Compound & System & Method & Remark & Result \\
\hline
m-HfO$_2$ & complex formed by S at the O position and S at the O position, charge -1, spin 1/2, on the O site with 3 Hf at a mean 2.08 Å and the O site with 3 Hf at a mean 2.08 Å, about C1 symmetry, nucleus: S with 4 Hf at 2.40 to 3.09 Å and 1 O at 2.72 Å, part of the defect, 2.41 Å from the atom with the most spin & r2SCAN on HSE06 geometries & - & quadrupole coupling constant (QCC) eQV_zz/h for sulfur-33 -6.42 MHz; ∫(ρ↑ − ρ↓) dV over the atom's Voronoi cell 0.014 electrons \\
short-circuited IrO$_2$(100)/Hf$_{0.5}$Zr$_{0.5}$O$_2$(001)/IrO$_2$(100) capacitor with a polar Pca2_1 film and O-terminated electrodes & 8 cation planes thick, ordered alloy, rutile IrO2 strained to fit the film, abrupt single-domain model, polarization counted from cubic fluorite, with 1/2 O removed and 1/2 F added for each outermost cation at its top interface, polarized away from the top interface & LDA on r2SCAN+rVV10 geometries & not checked against measurements & out-of-plane electric field in the film (negative when opposite to the polarization) -6.3 MV/cm \\